Simulation summary

Within GFN1-xTB (tight binding), Ga7AlP2As6 [R3] (+2.4% biaxial strain in the (0001) plane) is found to have an E(ε) − E(0) of 9.042 meV/atom and an average of the two in-plane principal stresses (tension taken as positive) of 2.695 GPa.
Within CHGNet 0.3.0+D3(BJ) (machine-learned potential), Mo3WSe8 [Pmm2] (+1.5% biaxial strain in the (010) plane, other dimensions held) is found to have an E(ε) − E(0) of 5.486 meV/atom and an average of the two in-plane principal stresses (tension taken as positive) of 2.875 GPa.
Within PBE+D3(BJ), matlockite-type BaFI [P4/nmm, No. 129] (under uniaxial strain of -2.25% in the [110] direction, other dimensions fixed) is found to have an E(ε) − E(0) of 3.326 meV/atom and a uniaxial stress (tension positive) of -1.705 GPa.
Within DFT (PBE), Cs2Sn4Cl5Br5 [Cm, No. 8] (under uniaxial strain of +2.4% in the [100] direction, other dimensions fixed) is found to have an E(ε) − E(0) of 0.312 meV/atom and a uniaxial stress (tension positive) of 0.265 GPa.
Pb2HfTiO6 [P4mm, No. 99] ((110) biaxial strain, ε = -0.8%) was studied in MACE-MPA-0 (machine-learned potential), where its E(ε) − E(0) equals 1.071 meV/atom and its average of the two in-plane principal stresses (tension taken as positive) equals -1.572 GPa.
Within PET-MAD-S 1.6 (machine-learned potential), MoWO6 [P4mm, No. 99] ((001) biaxial strain, ε = +1.5%) is found to have an E(ε) − E(0) of 7.209 meV/atom and an average of the two in-plane principal stresses (tension taken as positive) of 5.479 GPa.
Within rigid-ion Morse (force field), Sn3GeO8 [Immm] (+1.5% biaxial strain in the (100) plane) is found to have an E(ε) − E(0) of 6.610 meV/atom and an average of the two in-plane principal stresses (tension taken as positive) of 6.090 GPa.
Within DFT (PBEsol), Na2ZnBr4 [Pnma] (-2.25% biaxial strain in the (001) plane, other dimensions held) is found to have an E(ε) − E(0) of 3.444 meV/atom and an average of the two in-plane principal stresses (tension taken as positive) of -0.770 GPa.
Within SevenNet-0 (machine-learned potential), NbMoCo4 [F-43m, No. 216] ((001) biaxial strain, ε = -3.6%) is found to have an E(ε) − E(0) of 24.57 meV/atom and an average of the two in-plane principal stresses (tension taken as positive) of -8.998 GPa.
SnSi7 [Pm, No. 6] ((100) biaxial strain, ε = +1.5%) was studied in GFN1-xTB (tight binding), where its E(ε) − E(0) equals 5.275 meV/atom and its average of the two in-plane principal stresses (tension taken as positive) equals 2.412 GPa.
Within MACE-MPA-0 (machine-learned potential), a freestanding sheet of VHfS2Se2 (+1% equibiaxial in-plane strain) is found to have an E(ε) − E(0) of 1.616 meV/atom and a mean in-plane stress (σ_xx + σ_yy)/2 (negative in compression) of 0.709 N/m.
Within PET-OMAD-S (machine-learned potential), antifluorite K2O [Fm-3m] (-1.6% uniaxial strain along [111]) is found to have an E(ε) − E(0) of 0.385 meV/atom and a uniaxial stress (tension positive) of -0.356 GPa.